PET-MAD-S 1.6 (machine-learned potential) run on GaAuNb4C2 (P-6m2) finished: elastic constant C44 = 84.90 GPa, VRH Poisson's ratio = 0.314, aggregate compressional wave velocity V_P = 5.473 km s⁻¹, polycrystalline shear wave velocity = 2.853 km s⁻¹, Debye temperature from elastic constants = 388.3 K
PET-OMat-S (machine-learned potential) run on CsLaSe2 (P-3m1) finished: elastic constant C44 = 11.44 GPa, VRH Poisson's ratio = 0.282, aggregate compressional wave velocity V_P = 3.198 km s⁻¹, polycrystalline shear wave velocity = 1.761 km s⁻¹, Debye temperature from elastic constants = 175.0 K
SevenNet-0 (machine-learned potential) run on Zr3ON (R32) finished: elastic constant C44 = 52.75 GPa, VRH Poisson's ratio = 0.341, aggregate compressional wave velocity V_P = 5.643 km s⁻¹, polycrystalline shear wave velocity = 2.771 km s⁻¹, Debye temperature from elastic constants = 381.1 K
PBEsol run on ZnZr2Si (P4/mmm) finished: elastic constant C44 = 74.97 GPa, isotropically averaged Drude plasma energy = 5.152 eV, unscreened plasma energy in the basal plane = 5.764 eV, free-carrier plasma energy in the c direction = 3.631 eV, direction-averaged ρλ = 9.420 10⁻¹⁶ Ω m², ρ_0λ within the basal plane = 7.380 10⁻¹⁶ Ω m²
PBEsol run on zinc germanium nitride (ZnGeN2) (R3m) finished: elastic constant C44 = 70.49 GPa, VRH Poisson's ratio = 0.290, aggregate compressional wave velocity V_P = 6.699 km s⁻¹, polycrystalline shear wave velocity = 3.642 km s⁻¹, Debye temperature from elastic constants = 535.8 K
MACE-MPA-0 (machine-learned potential) run on Ti2GeO (R3m) (remark: doubtful: it relaxed to a cell whose proportions differ from the given one's by over 8%) finished: elastic constant C44 = 40.49 GPa, VRH Poisson's ratio = 0.382
PET-OMAD-S (machine-learned potential) run on RbBC (P6_3/mmc) finished: elastic constant C44 = 63.24 GPa, VRH Poisson's ratio = 0.159, aggregate compressional wave velocity V_P = 7.551 km s⁻¹, polycrystalline shear wave velocity = 4.808 km s⁻¹, Debye temperature from elastic constants = 677.8 K
MACE-MPA-0 (machine-learned potential) run on ordered Hf0.5Ti1.5Zn (P-3m1) finished: elastic constant C44 = 55.91 GPa, VRH Poisson's ratio = 0.275, aggregate compressional wave velocity V_P = 5.120 km s⁻¹, polycrystalline shear wave velocity = 2.850 km s⁻¹, Debye temperature from elastic constants = 367.7 K